First-principles data

ZnK2Si2O6 (C2221), nitrogen at the oxygen position (site 1 of 4), 1 in 24 | r2SCAN | net μ_spin per cell 1 μB | maximum local spin moment 0.569 μB
FeTa2B2 (P4/mbm), phosphorus at the boron position, 1 in 12 | r2SCAN (remark: doubtful) | net μ_spin per cell 12.24 μB
V2Zn3O8 (Cmce), iridium at the zinc position (site 2 of 2), 1 in 6 | PBEsol | net μ_spin per cell 1 μB | maximum local spin moment 0.203 μB
antiperovskite Mn4N (Pm-3m), hydrogen at the nitrogen position, 1 in 7 | HSE12 | net μ_spin per cell 108.4 μB | maximum local spin moment 4.182 μB
breyite (CaSiO3) (P-1), silver at the calcium position (site 1 of 3), 1 in 6 | PBEsol | net μ_spin per cell 1 μB | maximum local spin moment 0.483 μB
RhRu3 (P-6m2), cobalt at the rhodium position (site 2 of 2), 16.7% Co | rev-vdW-DF2 (remark: doubtful) | net μ_spin per cell 1.114 μB
4H-SiC, manganese at the silicon position (site 2 of 2), 1 in 16 | PBEsol | net μ_spin per cell 2.999 μB | maximum local spin moment 2.622 μB
VSe2, Cl substituting for Se in a sheet, 1 in 24 | LDA (remark: doubtful: the moment doesn't fit the electron count, so bands are partly filled on this k-mesh) | net μ_spin per cell 6.596 μB | maximum local spin moment 0.605 μB
GaMnTiC (P63mc), neutral manganese interstitial, 32-atom cell | r2SCAN (remark: doubtful) | net μ_spin per cell 18.68 μB
SrSnTeO6 (P312), In substituting for Sn, 1 in 6 | r²SCAN+rVV10 | net μ_spin per cell 1 μB | maximum local spin moment 0.110 μB
smirnite (Bi2TeO5), aluminum at the tellurium position, 1 in 4 | rVV10 | net μ_spin per cell 1 μB | maximum local spin moment 0.224 μB
PdTl2Cl3Br (Amm2), selenium at the bromine position, 1 in 4 | PBEsol (remark: doubtful) | net μ_spin per cell 0.259 μB | maximum local spin moment 0.082 μB
CoCl3, neutral vacancy on the chlorine sublattice in a sheet, 32-atom cell | PBEsol | net μ_spin per cell 3 μB | maximum local spin moment 1.200 μB
Al6InP4As3 (R3m), sulfur at the phosphorus position (site 3 of 4), 1 in 12 | r2SCAN (remark: doubtful) | net μ_spin per cell 0.467 μB | maximum local spin moment 0.021 μB
Co2CuAs2O8 (P-1), phosphorus at the arsenic position, 1 in 8 | r²SCAN+rVV10 | net μ_spin per cell 28 μB | maximum local spin moment 2.646 μB
cubic perovskite URbO3, cesium at the rubidium position, 1 in 7 | r2SCAN | net μ_spin per cell 7 μB | maximum local spin moment 0.892 μB
NaZr2VF11 (C2/m), S substituting for F (site 4 of 5), 1 in 22 | LDA | net μ_spin per cell 5 μB | maximum local spin moment 2.239 μB
rhombohedral TaBiBa2O6, zinc at the bismuth position, 1 in 4 | r²SCAN+rVV10 (remark: doubtful) | net μ_spin per cell 0.341 μB | maximum local spin moment 0.018 μB
MnMg3O4 (Pmmm), fluorine at the oxygen position (site 1 of 3), 1 in 16 | PBEsol+SOC (remark: doubtful) | net μ_spin per cell 0.045 μB | maximum local spin moment 4.255 μB | maximum absolute site-resolved orbital moment m_orb 0.023 μB
AlFeO4 (I41md), neutral antisite iron on the aluminum sublattice, 36-atom cell | r2SCAN (remark: not the ground state; doubtful: the moment doesn't fit the electron count, so bands are partly filled on this k-mesh) | net μ_spin per cell 20.56 μB | maximum local spin moment 2.607 μB
wurtzite ZnSe (P63mc), manganese at the zinc position, 1 in 18 | r²SCAN+rVV10 | net μ_spin per cell 5 μB | maximum local spin moment 4.395 μB
ZnCd5Te6 (R3), antimony at the tellurium position (site 3 of 4), 1 in 12 | LDA (remark: doubtful) | net μ_spin per cell 0.001 μB | maximum local spin moment 0.000 μB
PbBi3Fe3TiO12 (P1), neutral Bi vacancy (site 2 of 3), 40-atom cell | r2SCAN (remark: not the ground state) | net μ_spin per cell 27 μB | maximum local spin moment 3.797 μB
Zn4SSe2Te (I-4), neutral Zn-on-S antisite, 32-atom cell | SCAN+rVV10 (remark: doubtful: the moment doesn't fit the electron count, so bands are partly filled on this k-mesh) | net μ_spin per cell 0.814 μB | maximum local spin moment 0.093 μB
Ba3SrNb2O9 (P-3m1), Si substituting for O (6-fold site), 1 in 18 | PBEsol (remark: doubtful: the moment doesn't fit the electron count, so bands are partly filled on this k-mesh) | net μ_spin per cell 0.625 μB | maximum local spin moment 0.237 μB
Al2PAs (C2), neutral P vacancy (site 1 of 3), 36-atom cell | BLYP+D3 (remark: doubtful) | net μ_spin per cell 0.333 μB | maximum local spin moment 0.070 μB
BiCs2Cl5 (I4mm), neutral cesium interstitial, 32-atom cell | PBEsol | net μ_spin per cell 1 μB | maximum local spin moment 0.322 μB
Fe2P2O7 (C2/m), germanium at the phosphorus position, 1 in 6 | PBEsol+SOC | net μ_spin per cell 24.99 μB | maximum local spin moment 3.726 μB | maximum absolute site-resolved orbital moment m_orb 0.132 μB
thortveitite-type In2Ge2O7 (C2/m), rhenium at the indium position, 1 in 6 | mTASK (remark: doubtful: the moment doesn't fit the electron count, so bands are partly filled on this k-mesh) | net μ_spin per cell 3.112 μB | maximum local spin moment 2.713 μB
Al6NP4As (Pm), neutral vacancy on the aluminum sublattice (site 4 of 6), 48-atom cell | r2SCAN (remark: doubtful: the moment doesn't fit the electron count, so bands are partly filled on this k-mesh) | net μ_spin per cell 1.963 μB | maximum local spin moment 0.374 μB
LiH2SeI (Pmma), neutral lithium interstitial, 40-atom cell | r2SCAN | net μ_spin per cell 1 μB | maximum local spin moment 0.065 μB
VKCl6 (F-43m), neutral vacancy on the potassium sublattice, 32-atom cell | r2SCAN (remark: doubtful) | net μ_spin per cell 1 μB